Computed values

ordered GaTe0.5Se0.5 (No. 160), -1.5% (0001) biaxial strain
functional: PBEsol+D3
total energy per atom referenced to zero strain: 3.774 meV atom⁻¹
mean in-plane normal stress in the tension-positive convention: -1.486 GPa

CuI (P4/nmm), -1% uniaxial strain along [110]
functional: optB88-vdW
total energy per atom referenced to zero strain: -0.069 meV atom⁻¹
longitudinal stress in uniaxial tension (+) or compression (−): 0.071 GPa

KNaZn2F6 (Fm-3m), +1.5% uniaxial strain along [001]
functional: PBE
total energy per atom referenced to zero strain: 0.703 meV atom⁻¹
longitudinal stress in uniaxial tension (+) or compression (−): 1.371 GPa

Ni3GeSi2 (Pm), +1% uniaxial strain along [001]
functional: SevenNet-0 (machine-learned potential)
total energy per atom referenced to zero strain: 0.128 meV atom⁻¹
longitudinal stress in uniaxial tension (+) or compression (−): 0.342 GPa

Zn2HfSnO6 (R3), +1% biaxial strain in the (0001) plane
functional: PBEsol
total energy per atom referenced to zero strain: 2.377 meV atom⁻¹

ordered Na0.4Li0.6F (No. 139), +3% (001) biaxial strain
functional: PET-MAD-S 1.6 (machine-learned potential)
total energy per atom referenced to zero strain: 6.596 meV atom⁻¹
mean in-plane normal stress in the tension-positive convention: 3.223 GPa

ZrN (P63/mmc), -3% uniaxial strain along [1-100], other dimensions held
functional: SevenNet-l3i5 (machine-learned potential)
total energy per atom referenced to zero strain: 15.30 meV atom⁻¹
longitudinal stress in uniaxial tension (+) or compression (−): -13.62 GPa

Sc3Li2NaN3Cl3 (No. 8), +2.4% equibiaxial strain in (010), other strain components zero
functional: r2SCAN+rVV10
total energy per atom referenced to zero strain: 8.070 meV atom⁻¹
mean in-plane normal stress in the tension-positive convention: 3.442 GPa

PdK2C2 (No. 164), -1.5% (10-10) biaxial strain
functional: PET-OMAD-S (machine-learned potential)
total energy per atom referenced to zero strain: 5.513 meV atom⁻¹
mean in-plane normal stress in the tension-positive convention: -2.466 GPa

ordered AlP0.75As0.25 (No. 160), +0.5% strain applied along the [11-20] axis
functional: PET-OMAD-S+D3(BJ) (machine-learned potential)
total energy per atom referenced to zero strain: 0.154 meV atom⁻¹
longitudinal stress in uniaxial tension (+) or compression (−): 0.513 GPa

AsGaSe2Te, sheet, +3% biaxial strain in its plane
functional: PBEsol
total energy per atom referenced to zero strain: 12.52 meV atom⁻¹
mean in-plane stress (σ_xx + σ_yy)/2 (negative in compression): 2.716 N/m

Ba2OTe (No. 166), -0.75% (11-20) biaxial strain
functional: SevenNet-0 (machine-learned potential)
total energy per atom referenced to zero strain: 0.060 meV atom⁻¹
mean in-plane normal stress in the tension-positive convention: -0.070 GPa

Cd2AsI (No. 156), applied [0001]–[1-100] shear of +4.5%
functional: PET-OMAD-S+D3(BJ) (machine-learned potential)
total energy per atom referenced to zero strain: 0.137 meV atom⁻¹
shear stress component: 0.034 GPa

Ce2NiSi3 (P-6m2), +1.5% uniaxial strain along [11-20]
functional: PBEsol
total energy per atom referenced to zero strain: 1.560 meV atom⁻¹
longitudinal stress in uniaxial tension (+) or compression (−): 1.956 GPa

Ti6ZnSn (P-6m2), +0.5% biaxial strain in the (11-20) plane
functional: PBE
total energy per atom referenced to zero strain: 0.512 meV atom⁻¹
mean in-plane normal stress in the tension-positive convention: 0.980 GPa

Zr2HfCo6Si6 (No. 12), -0.8% (001) biaxial strain
functional: CHGNet 0.3.0 (machine-learned potential)
total energy per atom referenced to zero strain: 0.987 meV atom⁻¹
mean in-plane normal stress in the tension-positive convention: -1.515 GPa

Co3Pd (No. 166), -2.25% equibiaxial strain in (0001), other strain components zero
functional: PET-OMat-S (machine-learned potential)
total energy per atom referenced to zero strain: 18.66 meV atom⁻¹
mean in-plane normal stress in the tension-positive convention: -10.98 GPa

Nb3Sc (No. 10), -2% strain applied along the [100] axis
functional: PET-OMat-S (machine-learned potential)
total energy per atom referenced to zero strain: 2.131 meV atom⁻¹
longitudinal stress in uniaxial tension (+) or compression (−): -1.886 GPa

VTi2HfO8 (No. 47), applied [010]–[001] shear of +3.6%
functional: CHGNet 0.3.0 (machine-learned potential)
total energy per atom referenced to zero strain: 1.562 meV atom⁻¹
shear stress component: 1.236 GPa

W2MoN3 (No. 190), +2% (11-20) biaxial strain
functional: PET-MAD-S 1.6 (machine-learned potential)
remark: doubtful
total energy per atom referenced to zero strain: 14.40 meV atom⁻¹
mean in-plane normal stress in the tension-positive convention: 11.51 GPa

zinc germanium dinitride (ZnGeN2) (No. 160), +2% strain applied along the [0001] axis
functional: PBEsol
total energy per atom referenced to zero strain: 3.860 meV atom⁻¹
longitudinal stress in uniaxial tension (+) or compression (−): 5.522 GPa

alpha-quartz silicon(IV) oxide (No. 152), +1.5% (0001) biaxial strain
functional: Tersoff (force field)
total energy per atom referenced to zero strain: 1.998 meV atom⁻¹
mean in-plane normal stress in the tension-positive convention: 1.562 GPa

ordered In1.5Ga0.5O3 (No. 146), +2.4% (0001) biaxial strain
functional: PET-OMAD-S (machine-learned potential)
total energy per atom referenced to zero strain: 14.24 meV atom⁻¹
mean in-plane normal stress in the tension-positive convention: 7.831 GPa

4H-ZnS (P63mc), -1.5% biaxial strain in the (0001) plane
functional: PBE+D3(BJ)
total energy per atom referenced to zero strain: 3.566 meV atom⁻¹
mean in-plane normal stress in the tension-positive convention: -2.215 GPa

Ga5As4Sb (R3m), -2.4% uniaxial strain along [0001]
functional: GFN1-xTB (tight binding)
total energy per atom referenced to zero strain: 4.239 meV atom⁻¹
longitudinal stress in uniaxial tension (+) or compression (−): -2.245 GPa

In3GaN4 (Pm), +1.5% shear strain between [001] and [010]
functional: LDA
total energy per atom referenced to zero strain: 0.644 meV atom⁻¹
shear stress component: 0.961 GPa

zinc-blende AlP (F-43m), +1.6% biaxial strain in the (111) plane, other dimensions held
functional: GFN1-xTB (tight binding)
total energy per atom referenced to zero strain: 5.378 meV atom⁻¹
mean in-plane normal stress in the tension-positive convention: 2.448 GPa

PtBi2 (P31m), +1.2% biaxial strain in the (0001) plane
functional: PBE
remark: doubtful
total energy per atom referenced to zero strain: 2.372 meV atom⁻¹

ordered Sn0.5Ge0.5S0.25Se0.75 (No. 6), -2% (001) biaxial strain
functional: r2SCAN+rVV10
total energy per atom referenced to zero strain: 5.904 meV atom⁻¹
mean in-plane normal stress in the tension-positive convention: -1.887 GPa

CoFeMn2 (No. 123), +2% strain applied along the [001] axis
functional: SCAN
remark: doubtful: it includes the strain energy of another functional's geometry
total energy per atom referenced to zero strain: -0.786 meV atom⁻¹

TiSiC2 (P3m1), -2.4% biaxial strain in the (0001) plane
functional: PET-OMAD-S (machine-learned potential)
total energy per atom referenced to zero strain: 13.83 meV atom⁻¹
mean in-plane normal stress in the tension-positive convention: -8.497 GPa

ordered Sn0.2Si0.8 (No. 8), +0.5% (010) biaxial strain
functional: WC
total energy per atom referenced to zero strain: 0.608 meV atom⁻¹
mean in-plane normal stress in the tension-positive convention: 0.841 GPa